We ran PBEsol on Sc₂Cd₂O₅ in R3m and found that its formation enthalpy is -2.37 eV/atom.